DFT results

r²SCAN+rVV10 predicts that a shorted metal-insulator-metal capacitor with CoAl(110) electrodes and a wurtzite GaN(0001) dielectric (8 cation planes thick, CsCl-type CoAl strained to fit the film, abrupt single-domain model, at the interface that the polarization points away from) (remark: not checked against measurements) has an interfacial Ga–Co contact density (Ga in the film, Co in the electrode) of 6.8 per nm², a closest Ga(film)···Co(electrode) contact of 2.70 Å and a ⟨d⟩ of Ga(film)–Co(electrode) contacts of 2.71 Å.